Q: What does DD-PBE0 on HSE06 geometries give for an Al vacancy paired with the H interstitial in θ-aluminum oxide (space group C2/m, monoclinic) (charge +1, spin 3/2, on the Al site with 4 O at a mean 1.77 Å, about Cs symmetry, nucleus: Al with 6 O at 1.84 to 1.96 Å, part of the defect, 3.49 Å from the atom with the most spin)?
A: The e²qQ/h of ²⁷Al is -6.98 MHz and the site spin magnetisation (Voronoi-cell integration) is -0.023 electrons.

Q: What does PBEsol on HSE06 geometries give for Hf on Al's site next to a vacancy of Al in wurtzite AlN (space group P63mc) (charge -1, spin 1/2, about C1 symmetry, nucleus: Al with 4 N at 1.88 to 1.90 Å, 4.6 Å from the atom with the most spin)?
A: The e²qQ/h of ²⁷Al is 1.84 MHz and the site spin magnetisation (Voronoi-cell integration) is 0.004 electrons.